compound & symmetry & theory & calculated band gap [eV] \\
\hline
tetragonal GaBi & P4/nmm & r2SCAN+rVV10 & 0.00 \\
tetragonal CuBeSe2 & I-42d & PBEsol & 0.00 \\
hexagonal HfMo3O8 & P63mc & r²SCAN & 1.33 \\
Sr3Sn4S5 & R-3m & HSE06 & 0.75 \\
orthorhombic GaO & Pnnm & DD-r2SCANH with spin-orbit coupling & 3.69 \\
LiNi2Al & Fm-3m & r²SCAN & 0.00 \\
trigonal CaAl2Ge2As4 & P-3m1 & HSE06 & 0.48 \\
tetragonal Bi2ThO4Cl2 & I4/mmm & HSE06 & 3.10 \\